Computed values

## Fe2Au3B (P21/m)
r²SCAN results
volume: 13.7 Å³ per atom

## TiNiPd2 (P63/mmc)
r²SCAN results
shear modulus: 88 GPa
Young's modulus: 231 GPa